DFT results

r²SCAN+rVV10 run on rhombohedral TlLaSe₂ in R-3m finished: nearest-neighbour bond length d(La–Se) = 3.01 Å, nearest-neighbour bond length d(Tl–Se) = 3.33 Å
r2SCAN meta-GGA run on monoclinic ordered Ba₀.₇₅Ca₀.₂₅Ga in C2/m finished: smallest gallium–gallium separation d_min = 2.51 Å, nearest-neighbour bond length d(Ca–Ga) = 2.97 Å, nearest-neighbour bond length d(Ba–Ga) = 3.50 Å
r²SCAN+rVV10 run on K6I5Br in C2/m finished: nearest-neighbour bond length d(K–Br) = 3.35 Å, nearest-neighbour bond length d(K–I) = 3.46 Å
r2SCAN meta-GGA run on InCr4Se8 in F-43m finished: nearest-neighbour bond length d(Cr–Se) = 2.49 Å, nearest-neighbour bond length d(In–Se) = 2.57 Å
r²SCAN+rVV10 run on SrNpBr6 in R-3 finished: nearest-neighbour bond length d(Np–Br) = 2.76 Å, nearest-neighbour bond length d(Sr–Br) = 3.05 Å
r2SCAN meta-GGA run on tetragonal BaMg₂GaSi in I4mm finished: nearest-neighbour bond length d(Ga–Si) = 2.52 Å, nearest-neighbour bond length d(Mg–Si) = 2.81 Å, nearest-neighbour bond length d(Ba–Si) = 3.51 Å
r²SCAN+rVV10 run on monoclinic La₂YScSb₄ in P2/m finished: nearest-neighbour bond length d(Sc–Sb) = 3.02 Å, nearest-neighbour bond length d(Y–Sb) = 3.09 Å, nearest-neighbour bond length d(La–Sb) = 3.20 Å
r²SCAN+rVV10 run on rhombohedral TeSe₂ in R-3m finished: nearest-neighbour bond length d(Te–Se) = 2.82 Å
r2SCAN meta-GGA run on Ta2NiIr in I4/mmm finished: nearest-neighbour bond length d(Ta–Ir) = 2.76 Å, nearest-neighbour bond length d(Ta–Ni) = 2.76 Å
r2SCAN meta-GGA run on SrLa2Ag6 in P6/mmm finished: smallest silver–silver separation d_min = 2.75 Å, nearest-neighbour bond length d(La–Ag) = 3.36 Å, nearest-neighbour bond length d(Sr–Ag) = 3.37 Å
r2SCAN meta-GGA run on FrH2PO2 in Pnma finished: nearest-neighbour bond length d(H–P) = 1.42 Å, nearest-neighbour bond length d(P–O) = 1.50 Å, nearest-neighbour bond length d(Fr–O) = 3.12 Å
r2SCAN meta-GGA run on tetragonal La₂CoPtN in P4/mmm finished: nearest-neighbour bond length d(Co–N) = 1.83 Å, nearest-neighbour bond length d(La–N) = 2.60 Å, nearest-neighbour bond length d(La–Pt) = 3.18 Å
r2SCAN meta-GGA run on CaCdSnO4 in Imma finished: nearest-neighbour bond length d(Sn–O) = 2.04 Å, nearest-neighbour bond length d(Ca–O) = 2.20 Å, nearest-neighbour bond length d(Cd–O) = 2.28 Å
r2SCAN meta-GGA run on monoclinic Ba₈PdIn₂ in C2/m finished: nearest-neighbour bond length d(Ba–Pd) = 3.36 Å, nearest-neighbour bond length d(Ba–In) = 3.58 Å
r²SCAN+rVV10 run on tetragonal LaSnOSe₂ in P4/nmm finished: nearest-neighbour bond length d(La–O) = 2.37 Å, nearest-neighbour bond length d(Sn–Se) = 2.54 Å
r2SCAN meta-GGA run on orthorhombic SrCa₂Au₄ in Immm finished: smallest gold–gold separation d_min = 2.77 Å, nearest-neighbour bond length d(Ca–Au) = 3.07 Å, nearest-neighbour bond length d(Sr–Au) = 3.31 Å
r2SCAN meta-GGA run on Na3IrF6 in P21/c finished: nearest-neighbour bond length d(Ir–F) = 2.01 Å, nearest-neighbour bond length d(Na–F) = 2.20 Å
r²SCAN+rVV10 run on monoclinic RbBe₂InCl₆ in C2/c finished: nearest-neighbour bond length d(Be–Cl) = 1.92 Å, nearest-neighbour bond length d(In–Cl) = 3.09 Å, nearest-neighbour bond length d(Rb–Cl) = 3.23 Å
r2SCAN meta-GGA run on Zr5CP3 in P63/mcm finished: nearest-neighbour bond length d(Zr–C) = 2.32 Å, nearest-neighbour bond length d(Zr–P) = 2.71 Å
r2SCAN meta-GGA run on tetragonal Sr₄LaAg₅ in P4/mmm finished: nearest-neighbour bond length d(La–Ag) = 3.25 Å, nearest-neighbour bond length d(Sr–Ag) = 3.35 Å
r²SCAN+rVV10 run on Ca2Zn2I in P63/mmc finished: smallest zinc–zinc separation d_min = 2.48 Å, nearest-neighbour bond length d(Ca–Zn) = 3.11 Å, nearest-neighbour bond length d(Ca–I) = 3.41 Å
r2SCAN meta-GGA run on hexagonal NdNi₂Al₃ in P6/mmm finished: nearest-neighbour bond length d(Ni–Al) = 2.52 Å, nearest-neighbour bond length d(Nd–Ni) = 3.07 Å
r2SCAN meta-GGA run on hexagonal Pd₂Sn in P6₃/mmc finished: nearest-neighbour bond length d(Pd–Sn) = 2.61 Å, smallest palladium–palladium separation d_min = 2.84 Å
r2SCAN meta-GGA run on Y6Au5Sn in Cmmm finished: nearest-neighbour bond length d(Y–Au) = 3.08 Å, nearest-neighbour bond length d(Y–Sn) = 3.17 Å